Computed values

r2SCAN+U predicts that Zn2CoWO6 in R3 has a heat of formation of -1.80 eV/atom.